First-principles data

3C-SiC in #216, W at the Si position, charge-neutral, N↑ − N↓ = 2 by PBEsol (partly with r2SCAN force constants) + T-matrix and Boltzmann transport (remark: the same calculation in r2SCAN missed its lab check; leaves out scattering by the defect's spin or reorientation; rough, as it's largely extrapolated to long waves; from a small supercell, whose images affect the defect strongly; the force constants are rough; sensitive to a small gap between the defect's levels) → κL at 300 K with 1 × 10²¹ defects/cm³ 42.3 W/mK